When the reactant complex of the gas-phase protolysis MnCp2 + CH3CH2OH → Mn(CH3CH2O)Cp + CpH (sextet) is calculated with ωB97X-D3(BJ), the Mn-C distance (bond that the reaction breaks) is 2.35 Å, the Mn-C Mayer bond order (bond that the reaction breaks) is 1.16, the H-O distance (bond that the reaction breaks) is 0.97 Å, the H-O Mayer bond order (bond that the reaction breaks) is 0.91, the Mn-O distance (bond that the reaction forms) is 2.24 Å and the Mn-O Mayer bond order (bond that the reaction forms) is 0.26.